Simulation summary

[transition-state theory on rev-vdW-DF2//r²SCAN+rVV10] Si(111) with every top Si atom bearing a single H, etch step (*Si)3SiH + HF(g) + NH3(g) → (*Si)3SiF + H2(g) + NH3(g) (HF replacing H, with NH3 as the proton's relay), surface unit cell of 1.15 nm² (remark: r2SCAN+rVV10 missed its lab check on barriers): base-10 logarithm of the forward rate constant in s⁻¹ at 25 °C, with the adsorbed state as the initial state = -1.2, base-10 logarithm of the forward rate constant in s⁻¹ at 250 °C, with the adsorbed state as the initial state = 3.9, base-10 logarithm of the forward rate constant in s⁻¹ at 600 °C, with the adsorbed state as the initial state = 6.6
[transition-state theory on rev-vdW-DF2//r²SCAN+rVV10] H-covered Si0.5Ge0.5(001)-2×1, strained to the lattice of Si (−2.0%), reaction H* + H* → H2(g) (recombinative desorption) at the two atoms of one dimer (Si-H and Si-H), 2.36 nm² cell (remark: r2SCAN+rVV10 missed its lab check on barriers; one random arrangement of the alloy): log10(k/s⁻¹) at 400 °C = -4.6, log10(k/s⁻¹) at 600 °C = -0.4, log10(k/s⁻¹) at 800 °C = 2.2, log10(k/s⁻¹) at 1000 °C = 4.0